First-principles data

baddeleyite-type HfO<sub>2</sub>, complex formed by the Li interstitial and a substitutional Ca impurity at the Hf site, most stable geometry for each charge state by DD-r2SCAN (remark: not checked against measurements) -> defect relaxation volume in charge state -1 at E<sub>F</sub> = E<sub>VBM</sub> 10.3 Å3, ΔV<sub>rel</sub> (q = -1, E<sub>F</sub> = E<sub>C</sub>) 9.1 Å3, ∂E^f/∂ε<sub>biax</sub>, (001) plane, tensile ε > 0, q = -1, E<sub>F</sub> = VBM -180 meV/%, formation energy change per unit tensile strain under [100] uniaxial stress, q = -1, E<sub>F</sub> at the valence band maximum -129 meV/%